DFT results

Si(110)-H surface (one H on each top Si atom) at an adsorbed HCl coverage of 2.4 per nm², A = 1.25 nm² per surface cell / r2SCAN+rVV10 (remark: a rebuilt layer, which a real surface needn't reach; from a provisional projection) / mean ICOHP of the intact back bonds to Si before the modification (surface Si bonded to 1 H of the added atoms): -5.54 eV / mean ICOHP of the intact back bonds to Si after the modification (surface Si bonded to 1 H of the added atoms): -5.57 eV
NH₂/NH-bearing a-Si₃N₄ + 3.4 HCl(ads)/nm² in a rearranged geometry, A = 1.16 nm² per surface cell / r2SCAN+rVV10 (remark: a rebuilt layer, which a real surface needn't reach; from a provisional projection; one patch of a glass that a learned potential made) / mean ICOHP of the intact back bonds to Si before the modification (lifted surface N bonded to 1 H of the added atoms): -7.52 eV / mean ICOHP of the intact back bonds to Si after the modification (lifted surface N bonded to 1 H of the added atoms): -8.70 eV
4H-SiC(0001), with one H on each top Si atom, after adsorbing 4.1 H per nm², A = 0.98 nm² per surface cell / r2SCAN+rVV10 (remark: a rebuilt layer, which a real surface needn't reach; from a provisional projection; on the hexagonally stacked one of this polytype's two terraces) / mean ICOHP of the intact back bonds to Si before the modification (surface C bonded to 1 H of the added atoms): -7.08 eV / mean ICOHP of the intact back bonds to Si after the modification (surface C bonded to 1 H of the added atoms): -7.26 eV